DFT results

At the RPBE on rescaled PBEsol geometries level, the B step (close-packed, with a triangular microfacet) on the Ti-ended (111) surface of TiN (titanium mononitride) [Fm-3m] (monolayer-high unreconstructed step from the (331) vicinal surface, terrace width 6.0 Å, most stable edge termination in PBEsol for μ midway between the elemental limits, lowest-coordinated edge atom Ti (CN 3), N excess of 0.67 atoms per step period over bulk plus terraces) (remark: such dipoles came out smaller than the few measured ones) shows a dipole moment per step-edge period μ_step (positive for a work function decrease) of 0.433 D. At the RPBE on rescaled PBEsol geometries level, the step along [-12-10] on the (10-10) surface of Co [P63/mmc] (unreconstructed, terrace ending in a close pair of planes, one layer high, from the vicinal (30-31) surface with terraces 11.9 Å wide, lowest-energy edge termination in PBEsol, whose least coordinated atom is Co with 8 neighbours) (remark: such dipoles came out smaller than the few measured ones) shows a dipole moment per step-edge period μ_step (positive for a work function decrease) of -0.016 D.